| formula | space group | system | functional | remark | result |
|---|---|---|---|---|---|
| N2 on suspended monolayer hexagonal BN | - | non-dissociative adsorption, θ = 0.74 nm⁻² | r2SCAN+rVV10 | not checked against measurements | binding energy to the surface (negative if bound) -0.11 eV |
| bare W(110) | - | reaction HfCl4 → HfCl3* + Cl* at a full inhibitor layer of 1-hexyne (bound by BuCCH → C6H9* + ½ H2; 5.4 per nm²), less one molecule per cell,, 1.48 nm² cell, gas at 10 Pa | transition-state theory on rev-vdW-DF2//r2SCAN+rVV10 | not checked against measurements; from a constrained structure, not a true saddle; other bonds change too; the top may be a constrained point on the way into the layer; with estimated vibrations | log10(k_−1/s⁻¹) for the reverse step at 250 °C 1.8 |
| diamond cubic Si | Fd-3m | interstitial Nb, charge 0, spin 1/2, about C3v symmetry, nucleus: Si with 4 Si at 2.35 to 2.48 Å and 1 Nb at 2.74 Å, 2.74 Å from the atom with the most spin, mean of 3 alike | HSE | sensitive to the k-mesh; the isotropic part lacks core polarization | ²⁹Si isotropic hyperfine coupling constant -7.99 MHz; ²⁹Si dipolar hyperfine coupling T (A∥ = a_iso + 2T) -9.48 MHz |
| R-stacked bilayer of trigonal prismatic MoSe2 with the top-layer anions directly above the bottom-layer metal atoms | - | anions in capital letters, lowest plane first, gate-doped equally from both sides, carrier distribution at 300 K, atoms not allowed to move, steps give the vacuum over the slab relative to that under it, both extrapolated to the plane equidistant from the topmost and bottommost atoms | LDA | the same calculation in r2SCAN+rVV10 missed its lab check | ΔV at n_e = 3×10¹³ cm⁻² -40.2 mV |
| gas-phase reaction HF + cyclo[OSiH2OSiH2OSiH2] → HOSiH2OSiH2OSiH2F | - | second reactant: a molecular model of a siloxane ring of three Si; surface modeled: silica | CCSD(T)//ωB97X-D3(BJ) | not checked against measurements | singlet TS enthalpy relative to isolated reactants (T = 298 K) 73.8 kJ mol⁻¹ |
| AlMe3 adsorbed on β-Si3N4(0001) with 6.0 Cl and 6.0 NH per nm² | - | non-dissociative adsorption, θ = 0.67 nm⁻² | r2SCAN+rVV10 | not checked against measurements; at best metastable, as a reacted form is lower in r2SCAN+rVV10 | E_ad with ½ E(Al2Me6) as the gas-phase reference 0.18 eV |
| N-substituted t-phase Hf0.5Zr0.5O2 (space group P42/nmc), 6.25% of anion sites N, 3.12% of O sites vacant for charge compensation | - | fully relaxed Hf16Zr16O58N4 supercell, one special quasi-random structure | r2SCAN+rVV10 | this method missed its lab check | energy relative to the polar orthorhombic Pca2_1 phase 9.9 meV per formula unit |
| pre-reaction complex of the gas-phase reaction C6H5NH2 + Si(NH2)(OSiH3)3 → NH3 + Si(OSiH3)3(NHC6H5) | - | singlet; second reactant: a molecular model of an amino group on oxide; surface modeled: silicon oxynitride | PW6B95-D3(BJ)//ωB97X-D3(BJ) | not checked against measurements | 298 K enthalpy referenced to the isolated reactants -31.0 kJ mol⁻¹ |
| a-InGaZnO4 model prepared by cooling at 270 K/ps | - | O atom (neighbours Ga at 1.82 Å (which has 3 O), Zn at 2.07 Å (4 O), Zn at 2.12 Å (5 O), In at 2.38 Å (6 O); 2.65 Å from the defect) at an O vacancy (charge +1; the missing O was bonded to 2 Ga and 1 Zn; nearest metals Ga at 1.8 Å, Ga at 2.0 Å, Zn at 2.5 Å, Zn at 3.1 Å and In at 3.3 Å) | LAK on r2SCAN geometries | not checked against measurements; a learned potential made the glass; this form is never the stable one in HSE06 | isotropic component of the ¹⁷O hyperfine tensor -39.6 MHz; ¹⁷O hyperfine principal value (smallest in magnitude) -24.2 MHz; ¹⁷O hyperfine principal value (intermediate in magnitude) -24.7 MHz; largest-magnitude ¹⁷O A-tensor principal component -69.9 MHz |
| Ge(100)-(2×1):H with one H bonded to each Ge of every dimer | - | band of the Ge-H stretch of GeH bonded to three Ge (8 modes per cell), 1.3 nm² supercell | r2SCAN+rVV10 | not checked against measurements; this method's intensities are noisy on Si and Ge, and weak ones by twofold or more | I_IR per cell (E ⊥ surface) 240 km/mol |
| gas-phase dissociative electron attachment e⁻ + iBu → C3H6 + CH3⁻ | - | parent molecule: isobutyl radical | ωB97M-V//ωB97X-D3(BJ) | not checked against measurements | thermochemical threshold at 0 K 0.87 eV |
| wurtzite GaN | P63mc, hexagonal | Be hopping between interstitial positions, path: the lowest for long-range travel within one plane, charge +2 | GGA-PBEsol | not checked against measurements | activation energy for migration 0.76 eV |
| elementary step MoO2(HCl)(NH)Cl* → MoO2(NH)Cl* + HCl* on the Mo/N termination of β-Mo2N(001) | - | - | RPBE//rev-vdW-DF2 | this method puts whole depositions too far uphill; the program warned about an electronic state | ΔE_r (each adsorbed species calculated separately) 0.07 eV |
| Ru(0001), with a quarter layer of O in hcp hollows (2×2) | - | Cl atom (in Cl3Ti; bonded to Ti, and to Ru of the surface; one of 2 alike) of the adsorbed product of the step TiCl4 → TiCl3* + Cl*, coverage 0.99 per nm² | PBEsol ΔSCF on r2SCAN+rVV10 geometries | its lab check passed, but had no case like this; the product may have lower forms | E_B(Cl 2p3/2) (E_F = 0, calibrated to one experimental line) 198.27 eV |
| Rh(CH2CHCH2)3 + AlCl3 → Rh(CH2CHCH2)2Cl + Al(CH2CHCH2)Cl2 (gas-phase ligand exchange) | - | - | PW6B95-D3(BJ)//ωB97X-D3(BJ) | not checked against measurements | ΔH_rxn at 298 K 87.4 kJ mol⁻¹ |
| one Cu atom on free-standing monolayer h-BN with a four-atom hole (one N and its three neighbours) whose 6 rim atoms are replaced by O | - | - | r2SCAN+rVV10 | not checked against measurements | penetration barrier through the sheet from the landing site 0.55 eV |
| the fourth transition state in the aqueous cleavage of the Si-N bond of Si(CH3)(NH2)2-NHSiH3 (a cluster model of SiCN) by HF2⁻ | - | 3 further explicit waters, etchant at 1 mol/L, associative path; at this point: Si-N breaks | ωB97M-V/SMD//B3LYP-D4 | - | WBI of the Si–N bond to the leaving group 0.18; partial charge on the central Si from IAO population analysis 1.75 e; intrinsic atomic orbital (IAO) charge of the departing nitrogen -1.00 e |
| Cp adsorbed on Al/Ni-terminated NiAl(110) precovered with 2.4 Ni(Cp) per nm² | - | 1.64 nm² surface supercell | rev-vdW-DF2 | this method missed its lab check on clean surfaces; the clean surface's cell may differ in width | adsorption energy difference from the bare surface (positive if weaker) 0.51 eV |
| H3PO4-assisted hydrolysis of the Si–N bond in the silicon nitride cluster model SiF3-NHSiH3 in aqueous solution | - | with 3 extra explicit water molecules and 1 M etchant, via an associative route | LC-ωPBE-D3(BJ)/SMD//B3LYP-D4 | this method missed its lab check; the change with temperature is unreliable; ωB97M-V's Si-N barriers are far below those from measured etch rates | lg(k/s⁻¹) per bond from Eyring theory at 80 °C and c(etchant) = 1 mol/L 6.4; lg(k/s⁻¹) per bond from Eyring theory at 160 °C and c(etchant) = 1 mol/L 5.8 |
| amorphous HfO2 surface bearing 6.7 OH groups per nm² | - | reaction [C5H9O2]* + Hf(NMe2)4 → NMe2* + [C5H9O2]Hf(NMe2)3* (Hf(NMe2)4 = tetrakis(dimethylamido)hafnium) at a full inhibitor layer of pivalic acid (bound by tBuCOOH + OH* → C5H9O2* + H2O; 3.3 per nm²), 1.19 nm² surface unit cell | r2SCAN+rVV10 | an unconfirmed saddle; one patch of a glass that a learned potential made | shorter forming-or-breaking Hf-O distance at the TS 2.13 Å; max of the two reacting Hf-O distances at the TS 3.64 Å; shorter forming-or-breaking N-Hf distance at the TS 2.24 Å; max of the two reacting N-Hf distances at the TS 2.87 Å |
| cubic BAs | F-43m, cubic | P-on-B substitution, q = +1, spin S = 1/2 | r²SCAN | rough, as its electronic state depends on the k-points | minimum principal value of the onsite force-constant tensor Φ_ii of the phosphorus atom 13.9 eV/Å²; on-site force constant of P along the intermediate principal axis 13.9 eV/Å²; on-site force constant of P along the stiffest direction 15.0 eV/Å² |
| amorphous InGaZnO4 capped with amorphous SiO2 | - | Zn atom (bonded to 4 O at 1.90 to 2.05 Å; 2.4 Å from the defect's centre; 3.8 Å into the amorphous InGaZnO4 from the interface) at interstitial H (charge +1; 6.0 Å into the amorphous InGaZnO4 from the interface) in a stack | r2SCAN ΔSCF on HSE06 geometries | atoms' shifts narrowly missed their lab check; one small model of the interface | Zn 2p BE shift (reference: mean peak position inside the amorphous InGaZnO4, defect absent) 0.37 eV |
| Al-doped m-ZrO2 (space group P21/c), 6.25 cat.% Al, with 1.56% compensating and 1.56% uncompensated vacancies on the O sites | - | fully relaxed Zr30Al2O62 supercell, one special quasi-random structure | HSE06 on r2SCAN+rVV10 geometries | not checked against measurements | energy of the highest filled state with respect to the polar Pca2_1 phase's, with the anions as the alignment reference 0.52 eV; CBM relative to the polar Pca21 phase's CBM, anion-aligned 0.22 eV |
| fluorinated α-Al2O3 (0001) surface with an F coverage of 10.2 nm⁻² | - | reaction Al(CH3)* + F* + CH4(g) → Al(CH3)2* + HF(g) at a top Al atom (originally bonded to 3 F and 3 O), after surface restructuring, in a cell of 1.37 nm² | RPBE//r2SCAN+rVV10 | not checked against measurements; a state may be metastable; the starting site has a lower form; the surface has many rebuilt forms, and lower ones may exist | energy of reaction for ligand uptake 3.18 eV |
| clean Ir(111) surface after uptake of 5.2 F atoms/nm² | - | removal of one surface atom as IrF(g), surface unit cell of 0.76 nm² | r2SCAN+rVV10 | not checked against measurements; an upper bound | ΔE_removal at the most favorable site found, with any ligands drawn from the surface 8.17 eV |
| bilayer of GaSe-type In2SSe (S-In-In-Se from the bottom) on InSe sliding from AbbA BccB to AbbA CaaC stacking | - | stacking sequence read from the bottom up, capital letters denote anions, lattice-matched by strain | HSE06-D3(BJ) on r2SCAN+rVV10 geometries | not checked against measurements | change in the potential step ΔV = V(vacuum above) − V(vacuum below) -39.6 mV; switchable out-of-plane polarization P_2D (half the absolute change in dipole per area) 0.175 pC/m |
| HfAg | P4/nmm, tetragonal | r²SCAN geometry | r2SCAN with spin–orbit coupling + Boltzmann transport with a constant mean free path | the same calculation in r2SCAN missed its lab check; a component's sign depends on the scattering that is assumed | ordinary low-field Hall coefficient R_H for B ∥ a at 295 K (negative for electrons) 1.77 ×10⁻¹⁰ m³/C; 295 K low-field ordinary Hall coefficient (B along c, electrons negative, holes positive) 0.106 ×10⁻¹⁰ m³/C; ordinary Hall effect (OHE) coefficient averaged over orientations at 295 K (weak field, negative for electrons) 1.21 ×10⁻¹⁰ m³/C |
| aqueous oxidation of the Ge-Ge bond of GeH(SiH3)2-GeH3 (a cluster model of SiGe) by peracetic acid | - | 3 extra explicit waters, c(etchant) = 1 mol/L, oxidation in one step | ωB97M-V/SMD//B3LYP-D4 | this method missed its lab check; B3LYP-D4 and ωB97M-V disagree, so the saddle may be misplaced; probably too high, as this functional overestimates saddles with a long O-O bond; ωB97M-V's barriers for Ge and SiGe are far above those from measured etch rates | Gibbs free energy of activation ΔG‡ at 25 °C for the greatest climb from the reactants or any previously reached minimum 155.7 kJ mol⁻¹; lg(k/s⁻¹) per bond from Eyring theory at 25 °C and c(etchant) = 1 mol/L -14.5; common logarithm of the per-bond second-order rate constant k_2 in L mol⁻¹ s⁻¹ (Eyring theory, 25 °C, infinite dilution) -14.5 |
| the gas-phase ion-pair formation e⁻ + FeF → Fe⁺ + F⁻ + e⁻ | - | - | r2SCAN-D4//ωB97X-D3(BJ) | not checked against measurements; a ground state's spin is unsure | thermochemical threshold at 0 K 9.51 eV |
| gas-phase dissociation Ti(NH2)3(NMe2) → Ti(NH2)3 + NMe2 | - | - | PBE0-D3(BJ)//ωB97X-D3(BJ) | not checked against measurements | 0 K bond dissociation energy 3.07 eV |
| Si–O bond cleavage in SiF3-OSiH3 (a cluster model of SiO2) by OH⁻ in aqueous solution | - | with 3 extra explicit water molecules and 1 M etchant, via an associative route | ωB97M-V/SMD//B3LYP-D4 | this method missed its lab check | relative Gibbs energy of the pre-reactive complex (25 °C, separated reactants as zero) 32.9 kJ mol⁻¹; Gibbs free energy of the first intermediate (adduct) relative to the separated reactants at 25 °C -77.8 kJ mol⁻¹; ΔG(separated reactants → transition state 2) for forming the Si–O bond at 25 °C -52.5 kJ mol⁻¹; Gibbs free energy change from the separated reactants to the second intermediate, an adduct, at 25 °C -52.8 kJ mol⁻¹; ΔG(TS3, 2 H transfers) vs. separated reactants at 25 °C -11.8 kJ mol⁻¹; G_rel of the 3rd intermediate (adduct, T = 25 °C, zero at isolated reactants) -32.4 kJ mol⁻¹ |
| antiphase boundary on (0 1 1) with displacement vector 1/2[1 0 0] in fluorite NiSi2 | - | - | r²SCAN | not checked against measurements | E_APB 1.129 J m-2 |